Simulation summary

PBEsol+D3(BJ) run on ZnGeAsP (space group I2₁2₁2₁) (remark: doubtful: it includes the strain energy of another functional's geometry) finished: ΔH_mix relative to ZnGeP₂ (I4̄2d) and ZnGeAs₂ (I4̄2d) = 5.755 meV atom⁻¹